PBEsol gives GaN (space group R3m) an ε$_{s}$ of 10.5. In the lab, GaN (wurtzite, P63mc) shows a static permittivity of 8.9 (298 K).
r2SCAN gives chalcostibite CuSbS2 (space group Pnma) (+2.4% biaxial strain in the (100) plane, other dimensions held) a ΔE vs. the undeformed cell of 7.782 meV per atom and an average in-plane normal stress (+ tensile, − compressive) of 2.244 GPa.